With TPSS, we obtain for GeSi3O8 [Cmmm] (-1.6% biaxial strain in the (001) plane) an electron band mass of 0.42 m_0. Calculations on Ta3VO10 [Amm2] (+1.6% biaxial strain in the (001) plane, other dimensions held) with PBEsol (remark: doubtful) yield an electron band mass of 1.21 m_0. Calculations on Sc3InAl2N6 [Cm] ((001) in-plane biaxial strain of +0.75%) with PBEsol yield an electron band mass of 0.49 m_0. With PBEsol, we obtain for ScGaAl2N4 [Cm] an electron band mass of 0.29 m_0.